Within r²SCAN, SrNiCuZn (space group No. 160) is found to have a ρab (phonon-limited, 300 K) of 8.605 uOhm cm, a phonon contribution to the c-axis resistivity at 300 K of 48.81 uOhm cm, an EPC constant λ of 0.255 and an average distance an electron travels between collisions at 300 K of 12.32 nm.
Within GGA-PBEsol, MgTa2Sn (space group No. 123) (lattice parameters set to MgZr2Sn values) is found to have a ρab (phonon-limited, 300 K) of 37.75 uOhm cm, a phonon contribution to the c-axis resistivity at 300 K of 17.57 uOhm cm, an EPC constant λ of 0.434 and an average distance an electron travels between collisions at 300 K of 7.578 nm.
RhPdZnAl (space group No. 99) (lattice parameters set to RhPdZnGa values) was studied in r²SCAN, where its ρab (phonon-limited, 300 K) equals 6.682 uOhm cm, its phonon contribution to the c-axis resistivity at 300 K equals 9.229 uOhm cm, its EPC constant λ equals 0.191 and its average distance an electron travels between collisions at 300 K equals 24.24 nm.
ordered ScTe0.5S0.5 (space group No. 194) (ε_biax = -3.6% in the (0001) plane, all other strains zero) was studied in GGA-PBEsol, where its ρab (phonon-limited, 300 K) equals 15.22 uOhm cm, its phonon contribution to the c-axis resistivity at 300 K equals 24.62 uOhm cm, its EPC constant λ equals 0.100 and its average distance an electron travels between collisions at 300 K equals 23.38 nm.
Nb3Mo4 (space group R3m) was studied in r²SCAN, where its ρab (phonon-limited, 300 K) equals 6.010 uOhm cm, its phonon contribution to the c-axis resistivity at 300 K equals 6.762 uOhm cm, its EPC constant λ equals 0.276 and its average distance an electron travels between collisions at 300 K equals 14.84 nm.
ordered Hf2In0.5Ga0.5N (space group No. 187) was studied in r²SCAN, where its ρab (phonon-limited, 300 K) equals 20.90 uOhm cm, its phonon contribution to the c-axis resistivity at 300 K equals 81.72 uOhm cm, its EPC constant λ equals 0.344 and its average distance an electron travels between collisions at 300 K equals 7.762 nm.
PdTeSe (space group P3m1) was studied in r²SCAN, where its ρab (phonon-limited, 300 K) equals 24.89 uOhm cm, its phonon contribution to the c-axis resistivity at 300 K equals 29.92 uOhm cm, its EPC constant λ equals 0.486 and its average distance an electron travels between collisions at 300 K equals 6.412 nm.
Experiment gives ZnAu (Pm-3m) a resistivity of 7.9 μΩ cm (298 K). ZnAu (space group No. 166) (SL with (m, n) = (4, 4)) was studied in r²SCAN, where its ρab (phonon-limited, 300 K) equals 8.531 uOhm cm, its phonon contribution to the c-axis resistivity at 300 K equals 14.83 uOhm cm, its EPC constant λ equals 0.643 and its average distance an electron travels between collisions at 300 K equals 10.57 nm.
Within r²SCAN, TaNbAg (space group No. 129) is found to have a ρab (phonon-limited, 300 K) of 21.06 uOhm cm, a phonon contribution to the c-axis resistivity at 300 K of 21.90 uOhm cm, an EPC constant λ of 0.452 and an average distance an electron travels between collisions at 300 K of 6.592 nm.
Cu3Sb (space group No. 139) (lattice parameters set to Ni3Sb values) was studied in GGA-PBEsol, where its ρab (phonon-limited, 300 K) equals 6.192 uOhm cm, its phonon contribution to the c-axis resistivity at 300 K equals 6.486 uOhm cm, its EPC constant λ equals 0.337 and its average distance an electron travels between collisions at 300 K equals 12.94 nm.
YLuH4 (space group No. 129) (SL with (m, n) = (2, 2)) was studied in r²SCAN, where its ρab (phonon-limited, 300 K) equals 15.34 uOhm cm, its phonon contribution to the c-axis resistivity at 300 K equals 15.51 uOhm cm, its EPC constant λ equals 0.319 and its average distance an electron travels between collisions at 300 K equals 9.649 nm.
LiYAl4 (space group No. 164) was studied in r²SCAN, where its ρab (phonon-limited, 300 K) equals 27.92 uOhm cm, its phonon contribution to the c-axis resistivity at 300 K equals 44.39 uOhm cm, its EPC constant λ equals 0.365 and its average distance an electron travels between collisions at 300 K equals 6.651 nm.
IrCuMg4 (space group No. 123) was studied in r²SCAN, where its ρab (phonon-limited, 300 K) equals 6.603 uOhm cm, its phonon contribution to the c-axis resistivity at 300 K equals 6.731 uOhm cm, its EPC constant λ equals 0.207 and its average distance an electron travels between collisions at 300 K equals 22.58 nm.
Within GGA-PBEsol, ZnScZr2 (space group No. 99) (lattice parameters set to MgScZr2 values) is found to have a ρab (phonon-limited, 300 K) of 81.77 uOhm cm, a phonon contribution to the c-axis resistivity at 300 K of 117.7 uOhm cm, an EPC constant λ of 0.794 and an average distance an electron travels between collisions at 300 K of 2.162 nm.
Within r²SCAN, NbNiSi (space group P63mc) is found to have a ρab (phonon-limited, 300 K) of 202.1 uOhm cm, a phonon contribution to the c-axis resistivity at 300 K of 38.19 uOhm cm, an EPC constant λ of 0.512 and an average distance an electron travels between collisions at 300 K of 2.652 nm.
BaGaSi (space group No. 187) was studied in r²SCAN (remark: doubtful), where its ρab (phonon-limited, 300 K) equals 94.52 uOhm cm, its phonon contribution to the c-axis resistivity at 300 K equals 418.6 uOhm cm, its EPC constant λ equals 1.385 and its average distance an electron travels between collisions at 300 K equals 1.815 nm.